Calculated properties

compound	symmetry	case	method	result
HfP$_{2}$Y	#166	-	r²SCAN+SOC	ΔH$_{f}$ -1.65 eV atom⁻¹
CrW$_{2}$	-	(101) slab, around 12 Å thick, {310} surface in the parent cubic setting, substitutional Si on the outermost W sites	r2SCAN meta-GGA	WF 4.63 eV
SrTeO4	P2/c	(010) surface, 12.1 Å film	MACE-MPA-0 (machine-learned potential)	γ$_{surf}$ 0.51 J/m^2
CrCsTe$_{2}$(11-20) slab	#166	d$_{slab}$ = 6.2 Å	r²SCAN+rVV10	WF 3.39 eV